Within r2SCAN, O20RhRu4Sr10 in I4/m is found to have a formation energy of -2.34 eV atom⁻¹.